First-principles data

Formula & Space group & System & Functional & Result \\
\hline
Ag$_{2}$NiSn & Pm & +2.4% biaxial strain in the (001) plane & DFT (PBE) & N(E) within ~0.2 eV of E$_{F}$ 0.402 states/eV per atom; E$_{strained}$ − E$_{unstrained}$ 6.329 meV/atom; mean in-plane stress σ$_{∥}$ (positive = tensile) 2.301 GPa \\
ScInGa$_{2}$O$_{6}$ & R3 & +0.75% biaxial strain in the (0001) plane & WC & theoretical band-gap energy 2.65 eV \\